First-principles data

r2SCAN+rVV10 run on La3SiTe2 in Immm finished: bulk modulus = 59 GPa
DFT (r2SCAN) run on Ga4La3Ge in I4/mcm finished: average La Bader charge = 1.40 e, average Ga Bader charge = -0.70 e, average Ge Bader charge = -1.41 e
DFT (r2SCAN) run on In3Ir2Sr in Cmcm finished: partial DOS of Sr 4d states at EF per eV and Sr atom = 0.47, partial DOS of Ir 5d states at EF per eV and Ir atom = 0.51, partial DOS of In 5s states at EF per eV and In atom = 0.033, partial DOS of In 5p states at EF per eV and In atom = 0.30
DFT (r2SCAN) run on Sr2MgPd2Zn in Ibam finished: elastic tensor component C44 = 27.1 GPa, elastic tensor component C55 = 21.7 GPa, elastic tensor component C66 = 28.1 GPa
DFT (r2SCAN) run on Pt2TaTi in P4/mmm finished: volume per atom = 16 Å3/atom
r2SCAN+U+rVV10 run on KSrCoCl5 in C2/c finished: hole effective mass mh* at 10° to the [101] axis = 8.8 m_e, hole effective mass mh* at 4° to the [10−1] axis = 13 m_e, mh* along b = 18 m_e
DFT (r2SCAN) run on RbB6 in Pm-3m finished: ωp = 4.34 eV, root mean square (RMS) electron velocity on the Fermi surface = 6.80 ×10⁵ m/s, ρ0λ product = 18.1 ×10⁻¹⁶ Ω m²
hybrid DFT (HSE06) run on Ce2LiRb3O6 in C2/m finished: computed band gap Eg = 4.3 eV